Relaxed structures from a DFT study of these cases:
- an O vacancy with added N near the interface of amorphous SiO2 on β-Ga2O3(-201)
- an O vacancy near the interface of amorphous SiO2 on β-Ga2O3(-201)

They can include metastable forms and reference structures, such as a clean host or a free molecule. Learned potentials proposed many of the starting structures, and made any amorphous part.

A periodic cell (Ga60NO155Si33, net moment 1 μB), relaxed in r2SCAN:
249
Lattice="10.5862 0 0 0.3246 10.5813 0 0 0 27.0751" pbc="T T T"
Ga 4.099 6.838 0.32
Ga 7.997 0.592 0.384
Ga 10.268 2.888 0.649
Ga 1.766 4.759 0.697
O 9.787 1.104 0.842
O 3.519 5.161 0.85
O 5.827 7.173 0.908
O 8.052 9.391 0.896
O 1.43 3.026 1.131
O 8.977 6.539 1.053
O 2.069 0.331 1.23
Ga 6.379 8.838 1.333
O 10.767 8.887 1.265
O 6.943 1.638 1.419
O 3.032 8 1.39
O 4.118 2.375 1.485
O 6.299 4.472 1.464
O 5.134 10.109 1.524
O 9.072 3.86 1.576
O 0.837 5.977 1.689
Ga 4.563 4.084 2.225
Ga 0.158 0.073 2.286
Ga 5.318 1.207 2.35
Ga 7.446 3.234 2.314
Ga 6.588 6.101 2.334
Ga 9.041 8.45 2.27
Ga 2.478 2.09 2.419
Ga 1.48 7.54 2.443
Ga 3.529 9.603 2.428
Ga 9.699 5.455 2.541
O 7.21 7.989 2.979
O 0.794 1.516 3.324
O 1.712 9.307 3.337
O 9.529 10.046 3.262
O 2.987 3.671 3.413
O 5.084 5.67 3.393
O 10.053 7.279 3.417
O 3.492 0.736 3.469
O 5.787 2.867 3.463
O 7.961 5.306 3.453
O 6.37 0.086 3.638
O 8.538 2.269 3.657
O 0.139 4.371 3.736
O 4.546 8.526 3.678
O 2.326 6.524 3.795
Ga 8.038 0.595 4.171
Ga 10.233 2.675 4.209
Ga 1.85 4.808 4.249
Ga 4.051 6.862 4.274
Ga 6.205 9.03 4.266
Ga 1.546 9.408 5.234
Ga 3.412 0.926 5.315
Ga 5.593 3.073 5.271
Ga 7.777 5.214 5.298
Ga 9.942 7.307 5.287
O 5.097 1.397 5.878
O 7.284 3.542 5.868
O 9.467 5.636 5.894
O 1.033 7.756 5.862
O 3.22 9.825 5.853
O 0.055 0.029 6.008
O 7.892 0.704 6.047
O 6.579 6.41 6.01
O 8.725 8.502 5.972
O 2.255 2.135 6.083
O 10.094 2.802 6.079
O 4.437 4.247 6.086
O 1.68 4.904 6.111
O 3.85 7.017 6.115
O 6.016 9.15 6.086
Ga 9.394 10.025 7.023
Ga 6.098 0.347 7.12
Ga 0.698 1.551 7.088
Ga 8.303 2.449 7.075
Ga 2.891 3.66 7.126
Ga 10.506 4.534 7.118
Ga 5.055 5.782 7.105
Ga 2.085 6.653 7.097
Ga 7.205 7.907 7.093
Ga 4.236 8.786 7.127
O 9.499 1.204 8.082
O 3.279 5.4 8.133
O 0.54 6.066 8.141
O 5.449 7.53 8.101
O 2.685 8.187 8.117
O 7.624 9.655 8.061
O 4.857 10.343 8.113
O 6.78 1.862 8.167
O 1.097 3.303 8.169
O 8.951 3.936 8.177
O 10.411 8.941 8.244
O 1.702 0.479 8.323
O 6.11 4.72 8.313
O 8.259 6.809 8.28
O 3.918 2.601 8.372
Ga 9.945 7.269 8.835
Ga 5.599 3.064 8.94
Ga 7.786 5.147 8.923
Ga 1.513 9.382 8.855
Ga 3.381 0.932 8.969
Ga 9.341 1.323 9.922
Ga 7.441 9.762 9.919
Ga 0.929 3.42 10.048
Ga 3.13 5.498 9.992
Ga 5.266 7.625 9.969
O 6.992 8.054 10.401
O 9.146 10.229 10.396
O 4.827 5.923 10.501
O 0.401 1.758 10.589
O 2.619 3.851 10.619
O 5.947 0.296 10.747
O 9.828 7.306 10.692
O 4.176 8.88 10.682
O 1.315 9.413 10.69
O 3.146 1.117 10.786
O 5.617 3.206 10.795
O 7.683 5.224 10.782
O 2.021 6.743 10.773
O 10.336 4.558 10.965
O 8.294 2.257 11.261
Ga 7.978 7.024 11.622
Ga 10.216 9.154 11.6
Ga 0.483 6.164 11.707
Ga 2.679 8.344 11.742
Ga 6.42 1.747 11.831
Ga 1.48 0.678 11.9
Ga 5.749 4.875 11.858
Ga 4.645 10.416 11.934
Ga 3.545 2.776 12.006
Ga 8.738 4.136 12.049
O 8.633 8.655 12.458
O 10.375 0.141 12.643
O 6.363 6.484 12.646
O 4.799 1.57 12.745
O 2.933 9.982 12.689
O 0.707 7.867 12.834
Ga 9.125 1.39 12.924
O 1.944 2.274 12.937
O 4.17 4.388 12.854
O 1.411 5.144 13.028
O 8.988 5.995 12.995
O 3.646 7.272 13.011
N 7.028 3.915 13.179
O 5.69 9.373 13.171
O 7.461 0.76 13.321
O 9.72 3.06 13.358
Ga 7.467 9.526 13.535
Ga 3.087 5.672 13.59
Ga 0.864 3.512 13.748
Ga 5.372 7.643 13.726
Si 8.434 6.64 14.461
Si 0.58 7.92 14.469
O 7.378 7.891 14.55
Si 7.012 3.957 14.939
O 0.911 9.417 14.946
O 1.662 6.869 15.061
O 9.787 7.315 15.077
O 7.834 5.339 15.267
O 4.819 7.261 15.413
O 7.663 2.588 15.538
O 0.752 4.188 15.456
O 9.257 0.416 15.603
O 5.524 4.039 15.609
O 3.141 5.174 15.676
Si 1.499 5.506 15.954
Si 0.493 10.473 16.087
O 1.138 1.187 16.288
Si 8.107 1.287 16.389
O 3.242 2.805 16.446
Si 4.165 4.126 16.457
Si 4.841 8.065 16.769
O 3.897 9.411 16.84
O 6.853 0.378 16.882
O 6.367 8.509 17.158
Si 2.101 2.038 17.304
O 0.927 5.953 17.372
O 0.507 9.595 17.433
O 8.907 1.735 17.712
O 4.42 4.602 17.99
O 4.226 7.18 18.002
Si 6.741 9.828 18.002
O 2.979 1.079 18.238
O 8.067 4.155 18.172
O 1.274 2.993 18.328
Si 3.796 10.141 18.297
O 9.112 6.446 18.686
Si 4.836 5.947 18.832
O 6.442 6.143 18.805
Si 10.735 6.298 18.751
O 5.353 10.178 18.825
Si 8.431 2.743 18.863
Si 0.987 9.236 18.936
O 7.989 9.565 19.015
Si 7.872 5.482 19.088
O 2.579 9.45 19.147
O 0.72 7.689 19.286
O 7.059 2.206 19.55
Si 0.599 3.48 19.732
O 0.51 5.093 19.75
O 10.55 10.13 19.838
O 9.692 2.861 19.861
Si 9.001 9.825 20.265
O 4.278 5.955 20.35
O 7.877 4.995 20.631
Si 6.932 1.574 21.05
O 8.101 0.478 21.115
O 1.391 3.086 21.06
O 5.481 0.901 21.28
O 9.095 8.578 21.299
O 3.307 10.307 21.723
Si 7.283 4.377 22.012
Si 4.374 5.621 21.95
O 7.311 2.759 22.075
Si 4.129 0.838 22.167
O 3.533 2.32 22.181
O 5.719 4.748 22.159
Si 2.325 3.359 22.346
O 3.016 4.82 22.352
O 0.879 8.81 22.534
Si 9.816 8.678 22.758
Si 2.157 9.799 22.819
O 4.506 6.901 22.936
O 8.255 4.945 23.159
O 1.181 0.606 23.3
O 9.272 10.028 23.49
O 9.309 7.368 23.568
O 4.552 0.527 23.695
O 1.458 3.114 23.722
O 3.059 9.209 24.02
Si 8.264 6.239 24.13
O 6.726 6.656 24.266
Si 0.916 1.737 24.399
Si 5.215 7.196 24.398
O 5.521 8.778 24.668
Si 4.398 9.91 24.65
O 9.924 1.613 24.752
Si 8.995 0.251 24.893
O 8.727 5.805 25.598
O 4.273 6.683 25.591
O 7.676 0.726 25.665
O 1.667 1.437 25.819
O 9.927 9.693 25.898
O 4.077 10.489 26.128
O 0.242 7.226 26.305
O 1.803 9.381 26.329
Si 2.254 0.176 26.674
O 10.716 4.627 26.709
Si 0.374 8.779 26.69
Si 9.795 6.037 26.764

A periodic cell (Ga60NO155Si33, net moment 1 μB), relaxed in r2SCAN:
249
Lattice="10.5862 0 0 0.3246 10.5813 0 0 0 27.0751" pbc="T T T"
Ga 4.107 6.858 0.316
Ga 8.005 0.608 0.382
Ga 10.277 2.901 0.647
Ga 1.771 4.778 0.692
O 9.796 1.117 0.84
O 3.525 5.181 0.842
O 5.836 7.192 0.903
O 8.061 9.408 0.9
O 1.442 3.04 1.117
O 8.974 6.544 1.052
O 2.077 0.337 1.226
Ga 6.388 8.856 1.334
O 10.769 8.894 1.268
O 6.953 1.656 1.417
O 3.044 8.018 1.391
O 4.129 2.392 1.478
O 6.308 4.488 1.458
O 5.145 10.128 1.524
O 9.083 3.872 1.577
O 0.845 5.995 1.687
Ga 4.571 4.103 2.216
Ga 0.169 0.089 2.282
Ga 5.329 1.226 2.346
Ga 7.455 3.252 2.312
Ga 6.6 6.118 2.325
Ga 9.047 8.473 2.278
Ga 2.489 2.108 2.409
Ga 1.489 7.56 2.437
Ga 3.54 9.621 2.426
Ga 9.706 5.474 2.539
O 7.218 8.008 2.981
O 0.805 1.537 3.313
O 1.722 9.327 3.334
O 9.54 10.066 3.265
O 2.994 3.693 3.399
O 7.967 5.323 3.448
O 5.094 5.692 3.385
O 10.056 7.298 3.418
O 3.504 0.756 3.462
O 5.796 2.886 3.459
O 6.381 0.106 3.639
O 8.546 2.288 3.656
O 0.148 4.392 3.731
O 4.558 8.549 3.679
O 2.337 6.548 3.791
Ga 8.048 0.616 4.173
Ga 10.243 2.695 4.198
Ga 1.861 4.83 4.237
Ga 4.063 6.883 4.269
Ga 6.215 9.051 4.27
Ga 1.559 9.432 5.23
Ga 3.432 0.945 5.307
Ga 5.607 3.094 5.267
Ga 7.784 5.242 5.292
Ga 9.947 7.337 5.289
O 5.112 1.419 5.878
O 7.296 3.568 5.864
O 9.475 5.663 5.888
O 1.042 7.782 5.857
O 3.234 9.849 5.852
O 0.065 0.05 6
O 7.902 0.732 6.049
O 6.592 6.436 6.017
O 8.733 8.531 5.987
O 2.27 2.156 6.061
O 10.109 2.825 6.067
O 4.447 4.274 6.066
O 1.695 4.929 6.097
O 3.864 7.045 6.11
O 6.029 9.181 6.091
Ga 9.402 10.055 7.034
Ga 6.111 0.378 7.131
Ga 0.717 1.569 7.066
Ga 8.314 2.472 7.067
Ga 2.912 3.679 7.105
Ga 10.525 4.558 7.098
Ga 5.064 5.804 7.099
Ga 2.098 6.68 7.086
Ga 7.21 7.945 7.108
Ga 4.25 8.813 7.128
O 9.519 1.23 8.069
O 1.129 3.322 8.136
O 3.295 5.426 8.116
O 0.551 6.093 8.122
O 5.464 7.56 8.101
O 2.697 8.213 8.113
O 7.63 9.703 8.089
O 4.874 10.367 8.127
O 6.793 1.893 8.176
O 8.971 3.958 8.161
O 10.422 8.97 8.248
O 1.715 0.501 8.312
O 6.105 4.724 8.306
O 8.264 6.835 8.279
O 3.93 2.62 8.36
Ga 9.954 7.293 8.822
Ga 7.784 5.163 8.871
Ga 1.525 9.407 8.855
Ga 3.39 0.957 8.973
Ga 5.602 3.072 8.977
Ga 9.372 1.363 9.904
Ga 1.011 3.425 10.003
Ga 3.175 5.546 9.97
Ga 5.305 7.683 9.97
Ga 7.431 9.876 9.963
O 7.026 8.132 10.399
O 9.166 10.281 10.414
O 4.864 5.977 10.48
O 0.436 1.792 10.568
O 2.666 3.905 10.61
O 7.694 5.219 10.744
O 2.07 6.804 10.734
O 9.845 7.325 10.678
O 4.22 8.94 10.688
O 1.334 9.445 10.691
O 3.155 1.161 10.784
O 5.553 3.245 10.822
O 5.999 0.415 10.869
O 10.43 4.615 10.864
O 8.351 2.333 11.216
Ga 8.001 7.064 11.598
Ga 10.24 9.199 11.605
Ga 0.549 6.216 11.659
Ga 2.722 8.391 11.735
Ga 8.867 4.163 11.841
Ga 5.784 4.923 11.833
Ga 1.508 0.718 11.9
Ga 3.557 2.826 12.001
Ga 4.685 10.468 11.964
Ga 6.401 1.904 12.075
O 8.684 8.655 12.477
O 10.399 0.197 12.644
O 6.387 6.525 12.596
O 2.953 10.017 12.691
O 4.713 1.591 12.825
O 0.717 7.864 12.816
Ga 9.122 1.434 12.869
O 1.914 2.34 12.909
O 4.212 4.436 12.878
O 8.957 5.928 12.925
O 1.437 5.178 12.996
O 3.664 7.298 12.997
N 6.797 3.61 13.179
O 5.719 9.397 13.207
O 9.643 3.154 13.305
O 7.511 0.744 13.356
Ga 3.102 5.712 13.622
Ga 7.505 9.514 13.55
Ga 0.822 3.569 13.71
Ga 5.399 7.653 13.711
Si 8.404 6.544 14.406
Si 0.554 7.866 14.447
O 7.394 7.836 14.533
Si 6.939 3.842 14.922
O 0.839 9.367 14.935
O 9.784 7.177 15.022
O 1.673 6.855 15.053
O 7.78 5.231 15.167
O 0.705 4.2 15.426
O 4.816 7.222 15.385
O 7.651 2.538 15.591
O 5.473 3.956 15.629
O 9.205 0.333 15.654
O 3.115 5.139 15.694
Si 1.476 5.494 15.952
Si 0.446 10.402 16.104
O 1.088 1.117 16.308
Si 8.072 1.226 16.428
O 3.17 2.761 16.447
Si 4.113 4.064 16.472
Si 4.823 8.009 16.754
O 3.875 9.352 16.84
O 6.801 0.335 16.91
O 6.345 8.455 17.16
Si 2.055 1.972 17.315
O 0.903 5.94 17.369
O 0.497 9.496 17.432
O 8.872 1.659 17.757
O 4.378 4.533 18.005
O 4.202 7.108 17.972
Si 6.707 9.771 18.017
O 2.956 1.018 18.234
O 8.078 4.112 18.173
O 1.231 2.924 18.341
Si 3.769 10.079 18.299
O 9.084 6.418 18.679
Si 4.812 5.889 18.821
O 6.418 6.076 18.78
Si 10.705 6.26 18.751
O 5.319 10.107 18.843
Si 8.405 2.7 18.881
Si 0.967 9.174 18.946
O 7.958 9.515 19.027
Si 7.855 5.44 19.081
O 2.558 9.389 19.154
O 0.696 7.635 19.322
O 7.019 2.2 19.568
Si 0.563 3.432 19.741
O 0.471 5.042 19.733
O 10.53 10.089 19.825
O 9.66 2.812 19.89
O 4.27 5.927 20.344
Si 8.981 9.796 20.263
O 7.857 4.967 20.628
O 8.097 0.464 21.099
Si 6.918 1.552 21.061
O 1.36 3.065 21.072
O 5.48 0.857 21.298
O 9.075 8.561 21.31
O 3.294 10.286 21.719
Si 4.365 5.601 21.945
Si 7.271 4.354 22.015
O 3.528 2.311 22.13
O 7.298 2.735 22.091
Si 4.111 0.824 22.16
O 5.707 4.727 22.164
Si 2.319 3.343 22.337
O 3.005 4.806 22.345
O 0.865 8.796 22.534
Si 9.803 8.668 22.763
Si 2.145 9.782 22.816
O 4.497 6.886 22.925
O 8.245 4.933 23.156
O 1.172 0.592 23.292
O 9.264 10.023 23.493
O 9.3 7.359 23.577
O 4.5 0.548 23.704
O 1.475 3.096 23.724
O 3.045 9.195 24.02
Si 8.254 6.226 24.129
O 6.717 6.645 24.263
Si 0.922 1.723 24.396
Si 5.21 7.199 24.38
O 5.525 8.786 24.614
Si 4.386 9.902 24.641
O 9.929 1.612 24.75
Si 8.994 0.255 24.891
O 8.714 5.792 25.599
O 4.27 6.713 25.586
O 7.677 0.735 25.663
O 1.679 1.42 25.811
O 9.925 9.703 25.902
O 4.082 10.454 26.133
O 0.226 7.232 26.299
O 1.8 9.372 26.333
Si 2.26 0.163 26.673
O 10.718 4.638 26.708
Si 0.366 8.781 26.691
Si 9.785 6.04 26.761

A periodic cell (Ga60NO155Si33, charge +2, net moment 1 μB), relaxed in r2SCAN:
249
Lattice="10.5862 0 0 0.3246 10.5813 0 0 0 27.0751" pbc="T T T"
Ga 4.112 6.833 0.301
Ga 8.013 0.594 0.36
Ga 10.303 2.889 0.587
Ga 1.78 4.778 0.683
O 9.794 1.118 0.848
O 3.539 5.161 0.893
O 5.84 7.173 0.897
O 8.069 9.403 0.904
O 8.979 6.53 1.043
O 1.463 3.038 1.13
O 2.087 0.372 1.224
Ga 6.394 8.839 1.281
O 10.774 8.891 1.257
O 6.943 1.639 1.406
O 3.053 8.007 1.369
O 4.17 2.402 1.537
O 9.109 3.851 1.546
O 6.307 4.485 1.476
O 5.162 10.129 1.501
O 0.855 5.99 1.674
Ga 0.153 0.071 2.265
Ga 7.482 3.239 2.255
Ga 4.584 4.221 2.288
Ga 6.652 6.13 2.312
Ga 9.059 8.451 2.259
Ga 5.411 1.133 2.416
Ga 1.49 7.559 2.418
Ga 3.541 9.609 2.376
Ga 2.394 2.085 2.461
Ga 9.725 5.459 2.515
O 7.231 7.987 2.963
O 0.774 1.511 3.341
O 1.743 9.329 3.311
O 9.554 10.041 3.269
O 3.536 0.797 3.424
O 5.716 2.852 3.424
O 3.016 3.669 3.378
O 7.991 5.297 3.432
O 5.138 5.719 3.412
O 10.074 7.284 3.403
O 8.517 2.28 3.642
O 6.417 0.07 3.661
O 0.168 4.369 3.704
O 4.568 8.565 3.652
O 2.359 6.526 3.756
Ga 8.087 0.589 4.188
Ga 10.211 2.7 4.197
Ga 1.866 4.824 4.226
Ga 4.063 6.911 4.258
Ga 6.24 9.002 4.262
Ga 1.562 9.431 5.209
Ga 3.442 0.943 5.299
Ga 5.602 3.082 5.264
Ga 7.793 5.231 5.276
Ga 9.958 7.324 5.272
O 7.295 3.551 5.831
O 1.056 7.775 5.83
O 3.244 9.847 5.815
O 5.127 1.404 5.857
O 9.484 5.65 5.873
O 0.074 0.042 5.999
O 2.276 2.153 6.044
O 6.604 6.43 5.998
O 8.748 8.521 5.97
O 7.92 0.719 6.05
O 10.105 2.817 6.063
O 4.449 4.269 6.051
O 1.697 4.92 6.079
O 3.87 7.048 6.094
O 6.041 9.168 6.075
Ga 9.421 10.037 7.031
Ga 6.124 0.361 7.117
Ga 0.725 1.56 7.063
Ga 8.323 2.463 7.058
Ga 2.911 3.676 7.095
Ga 10.526 4.554 7.094
Ga 5.071 5.808 7.077
Ga 2.099 6.683 7.068
Ga 7.228 7.93 7.088
Ga 4.255 8.814 7.104
O 9.528 1.222 8.072
O 1.136 3.316 8.13
O 3.294 5.422 8.088
O 0.562 6.087 8.112
O 5.474 7.563 8.077
O 2.706 8.214 8.095
O 7.647 9.678 8.067
O 4.877 10.364 8.099
O 6.799 1.886 8.153
O 8.97 3.953 8.152
O 1.727 0.501 8.316
O 6.117 4.738 8.288
O 8.277 6.833 8.282
O 10.435 8.959 8.255
O 3.936 2.618 8.353
Ga 9.971 7.281 8.834
Ga 5.614 3.081 8.924
Ga 7.796 5.164 8.872
Ga 1.54 9.403 8.859
Ga 3.406 0.949 8.972
Ga 9.377 1.348 9.905
Ga 3.132 5.557 9.933
Ga 5.286 7.713 9.93
Ga 7.463 9.803 9.927
Ga 1.03 3.415 9.999
O 4.829 6.003 10.418
O 7.012 8.09 10.418
O 9.162 10.274 10.423
O 0.422 1.802 10.588
O 2.689 3.902 10.603
O 5.967 0.353 10.739
O 2.053 6.819 10.709
O 9.844 7.313 10.693
O 4.194 8.948 10.662
O 1.336 9.457 10.698
O 3.162 1.166 10.788
O 5.651 3.265 10.788
O 7.702 5.204 10.757
O 10.451 4.619 10.856
O 8.318 2.329 11.231
Ga 8.01 7.042 11.622
Ga 10.244 9.189 11.612
Ga 5.702 4.967 11.714
Ga 0.571 6.214 11.674
Ga 2.719 8.384 11.742
Ga 6.436 1.797 11.84
Ga 8.907 4.165 11.83
Ga 1.505 0.708 11.904
Ga 4.675 10.451 11.941
Ga 3.552 2.822 12.025
O 8.679 8.658 12.478
O 10.396 0.192 12.649
O 6.385 6.437 12.621
O 4.811 1.614 12.747
O 2.964 10.017 12.694
O 0.734 7.869 12.819
Ga 9.134 1.431 12.91
O 1.932 2.328 12.923
O 4.25 4.431 12.873
O 1.481 5.161 12.982
O 8.951 5.918 12.966
O 3.688 7.272 12.961
O 5.729 9.373 13.148
O 7.479 0.781 13.287
O 9.66 3.155 13.291
N 6.819 3.721 13.387
Ga 7.5 9.533 13.539
Ga 0.843 3.569 13.723
Ga 3.125 5.715 13.672
Ga 5.41 7.638 13.714
Si 8.427 6.574 14.444
O 7.378 7.837 14.508
Si 0.58 7.89 14.457
O 0.873 9.387 14.935
O 1.681 6.845 15.039
O 9.793 7.237 15.031
Si 6.97 3.911 15.175
O 7.826 5.288 15.281
O 0.691 4.217 15.42
O 4.79 7.219 15.371
O 9.212 0.347 15.631
O 7.666 2.538 15.647
O 3.109 5.137 15.717
O 5.496 4.019 15.81
Si 1.465 5.501 15.969
Si 0.456 10.413 16.11
O 1.09 1.131 16.308
Si 8.093 1.201 16.474
O 3.17 2.76 16.461
Si 4.075 4.08 16.569
Si 4.805 8.004 16.751
O 3.856 9.345 16.835
O 6.815 0.315 16.917
O 6.335 8.444 17.131
Si 2.055 1.966 17.334
O 0.877 5.958 17.368
O 0.477 9.508 17.434
O 8.909 1.637 17.784
O 4.192 7.105 17.968
Si 6.7 9.742 18.018
O 4.27 4.541 18.105
O 2.959 1.01 18.24
O 8.098 4.095 18.163
O 1.231 2.929 18.344
Si 3.756 10.064 18.303
O 9.065 6.407 18.685
O 6.393 6.031 18.755
Si 10.686 6.262 18.766
O 5.31 10.074 18.837
Si 8.435 2.693 18.9
Si 4.783 5.908 18.864
Si 0.942 9.182 18.956
O 7.948 9.479 19.022
Si 7.839 5.421 19.077
O 2.537 9.388 19.154
O 0.669 7.643 19.325
O 7.035 2.199 19.553
O 0.479 5.046 19.739
Si 0.584 3.436 19.756
O 10.499 10.095 19.831
O 9.681 2.814 19.914
Si 8.953 9.78 20.27
O 4.267 6 20.388
O 7.832 4.945 20.619
Si 6.882 1.556 21.043
O 8.028 0.432 21.104
O 1.419 3.061 21.063
O 5.407 0.926 21.225
O 9.067 8.543 21.313
O 3.252 10.325 21.733
Si 7.246 4.347 22.014
Si 4.354 5.627 21.979
O 7.268 2.728 22.084
Si 4.104 0.826 22.173
O 5.689 4.74 22.177
O 3.509 2.304 22.314
Si 2.308 3.361 22.376
O 2.996 4.823 22.37
O 0.852 8.809 22.552
Si 9.791 8.658 22.764
Si 2.126 9.8 22.835
O 4.496 6.905 22.971
O 8.223 4.934 23.15
O 1.148 0.594 23.355
O 9.234 10.011 23.489
O 9.297 7.354 23.591
O 4.626 0.425 23.651
O 1.391 3.136 23.727
O 3.044 9.207 24.028
Si 8.247 6.22 24.125
O 6.72 6.662 24.3
Si 0.848 1.763 24.396
Si 5.196 7.162 24.436
O 9.852 1.636 24.736
Si 4.384 9.899 24.658
O 5.454 8.729 24.833
Si 8.953 0.255 24.87
O 8.725 5.761 25.59
O 4.251 6.57 25.598
O 7.635 0.71 25.663
O 1.559 1.486 25.857
O 9.918 9.728 25.904
O 3.709 0.014 26.091
O 0.226 7.239 26.293
O 1.798 9.399 26.34
Si 2.211 0.219 26.648
O 0.16 4.633 26.697
Si 9.793 6.035 26.738
Si 0.361 8.792 26.669
